Calculated properties

| compound | symmetry | case | functional | remark | result |
|---|---|---|---|---|---|
| monoclinic Sn₈Bi₂As₃P | Pm | - | DFT (PBEsol) | - | average DOS within approximately ±0.4 eV of the Fermi level 0.407 states/eV per atom; energy relative to the composition-weighted average of Sn₄BiP₂ and Sn₄BiAs₂ in their R-3m forms 1.371 meV/atom |
| tetragonal La₂Pd₃RuGe₄ | P-4m2 | - | HSE12s | - | average DOS within approximately ±0.4 eV of the Fermi level 0.364 states/eV per atom |
| monoclinic MnPt₂Ag | P2/m | - | OFR2 | - | average DOS within approximately ±0.4 eV of the Fermi level 0.578 states/eV per atom; largest single-site spin moment (m_max) 3.764 μB |
| hexagonal Nb₃SnS₆ | P6₃22 | - | DFT-LDA | - | average DOS within approximately ±0.4 eV of the Fermi level 0.345 states/eV per atom |
| Hf3Ge2 | P4/mbm | Sn substituting for Hf (4-fold site), 1 in 18 | HSE06 hybrid DFT | - | average DOS within approximately ±0.4 eV of the Fermi level 0.394 states/eV per atom |
| Nb15In | Pm-3m | neutral O interstitial, 32-atom cell | r2SCAN meta-GGA | - | average DOS within approximately ±0.4 eV of the Fermi level 0.967 states/eV per atom |
| monoclinic Ba₂AlTe₄ | P2₁/m | As_Te defect (site 1 of 3), sublattice concentration 1/16 | r2SCAN meta-GGA | doubtful | average DOS within approximately ±0.4 eV of the Fermi level 0.194 states/eV per atom |
| YRuP | P-62m | Co substituting for Ru, 1 in 9 | DFT-LDA | - | average DOS within approximately ±0.4 eV of the Fermi level 0.408 states/eV per atom |